{"compound": "copper indium sulfide (CuInS2)", "space_group": "R3m", "system": "neutral Cu_In center, 28-site supercell", "method": "r²SCAN", "average displacement of first-nearest-neighbor atoms away from the defect site [angstrom]": -0.167, "maximum host-atom displacement Δr_max [angstrom]": 0.190}
{"compound": "La2PdAgGe2", "space_group": "P-6m2", "system": "neutral La vacancy, 24-atom cell", "method": "r²SCAN", "average displacement of first-nearest-neighbor atoms away from the defect site [angstrom]": -0.011, "maximum host-atom displacement Δr_max [angstrom]": 0.143}
{"compound": "Ni2GaS3", "space_group": "Cc", "system": "neutral S-on-Ni antisite (site 1 of 2), 36-atom cell", "method": "r²SCAN", "average displacement of first-nearest-neighbor atoms away from the defect site [angstrom]": 0.245, "maximum host-atom displacement Δr_max [angstrom]": 0.597}
{"compound": "ordered InP0.5As0.5", "space_group": "Cc", "system": "neutral V_P center (site 2 of 2), 32-site supercell", "method": "r²SCAN", "average displacement of first-nearest-neighbor atoms away from the defect site [angstrom]": -0.176, "maximum host-atom displacement Δr_max [angstrom]": 0.617}
{"compound": "TiCo2Pt", "space_group": "P4/mmm", "system": "neutral Co-on-Pt antisite, 32-atom cell", "method": "r²SCAN", "average displacement of first-nearest-neighbor atoms away from the defect site [angstrom]": -0.043, "maximum host-atom displacement Δr_max [angstrom]": 0.051}
{"compound": "ordered Ta1.5Nb0.5VC3", "space_group": "P3m1", "system": "neutral v_C center (site 6 of 6), 48-site supercell", "method": "r²SCAN", "average displacement of first-nearest-neighbor atoms away from the defect site [angstrom]": 0.106, "maximum host-atom displacement Δr_max [angstrom]": 0.150}
{"compound": "KAgSe", "space_group": "P4/nmm", "system": "neutral V_K center, 24-site supercell", "method": "r²SCAN", "average displacement of first-nearest-neighbor atoms away from the defect site [angstrom]": -0.036, "maximum host-atom displacement Δr_max [angstrom]": 0.149}
{"compound": "IrCo14Pt", "space_group": "P4/mmm", "system": "neutral V_Co center (site 1 of 5), 32-site supercell", "method": "GGA-PBEsol", "average displacement of first-nearest-neighbor atoms away from the defect site [angstrom]": -0.026, "maximum host-atom displacement Δr_max [angstrom]": 0.046}
{"compound": "SrMg2Au4Al", "space_group": "R-3m", "system": "neutral Al_Au center (13-fold site), 32-site supercell", "method": "r²SCAN", "average displacement of first-nearest-neighbor atoms away from the defect site [angstrom]": -0.015, "maximum host-atom displacement Δr_max [angstrom]": 0.147}
{"compound": "ZrNbMo", "space_group": "Imma", "system": "neutral Mo_Zr center, 36-site supercell", "method": "r²SCAN", "average displacement of first-nearest-neighbor atoms away from the defect site [angstrom]": -0.029, "maximum host-atom displacement Δr_max [angstrom]": 0.040}
{"compound": "CaZr2Pd9", "space_group": "P4/mmm", "system": "neutral Zr vacancy, 24-atom cell", "method": "r²SCAN", "average displacement of first-nearest-neighbor atoms away from the defect site [angstrom]": -0.037, "maximum host-atom displacement Δr_max [angstrom]": 0.173}
{"compound": "La2IrPt3Si4", "space_group": "P-4m2", "system": "neutral La-on-Pt antisite (4-fold site), 40-atom cell", "method": "r²SCAN", "average displacement of first-nearest-neighbor atoms away from the defect site [angstrom]": 0.292, "maximum host-atom displacement Δr_max [angstrom]": 0.293}
{"compound": "Bi2Sb4Te9", "space_group": "P3m1", "system": "neutral V_Sb center (site 4 of 4), 45-site supercell", "method": "r²SCAN+D3(BJ)", "average displacement of first-nearest-neighbor atoms away from the defect site [angstrom]": -0.005, "maximum host-atom displacement Δr_max [angstrom]": 0.140}
{"compound": "Ca6ZnAl", "space_group": "C2/m", "system": "neutral V_Zn center, 32-site supercell", "method": "r²SCAN", "average displacement of first-nearest-neighbor atoms away from the defect site [angstrom]": 0.033, "maximum host-atom displacement Δr_max [angstrom]": 0.047}
{"compound": "HfTeHI", "space_group": "R3m", "system": "neutral I_Te center, 28-site supercell", "method": "r²SCAN+D3(BJ)", "average displacement of first-nearest-neighbor atoms away from the defect site [angstrom]": 0.007, "maximum host-atom displacement Δr_max [angstrom]": 0.052}
{"compound": "Y8C3NS4", "space_group": "R-3m", "system": "neutral V_C center, 32-site supercell", "method": "r²SCAN", "average displacement of first-nearest-neighbor atoms away from the defect site [angstrom]": 0.101, "maximum host-atom displacement Δr_max [angstrom]": 0.108}